In3GaS4Te2 (P1) by SCAN+rVV10 -> alloy formation enthalpy from the Cc parent compounds Ga2S2Te and In2S2Te 4.661 meV atom⁻¹